Calculated properties

Calculations on a shorted metal-ferroelectric-metal structure of Pca2_1 Hf0.5Zr0.5O2(001) with Ti-terminated TiN(111) as top and bottom electrodes (8 cation planes thick, ordered alloy, rock-salt TiN strained to fit the film, abrupt single-domain model, polarization counted from cubic fluorite, with 1/2 O removed and 1/2 N added for each outermost cation at its top interface, polarized toward the top interface) with spin-polarized r2SCAN+rVV10 on geometries relaxed without spin (remark: the same calculation in HSE06 missed its lab check; the film became distorted at an interface) yield an electron barrier height for polarization directed away from the interface of 0.95 eV, a Φn (P pointing toward the interface) of 0.54 eV, a Schottky barrier for holes ΦBp (P away from the contact) of 3.64 eV and a p-type Schottky barrier with polarisation pointing towards the interface of 4.05 eV.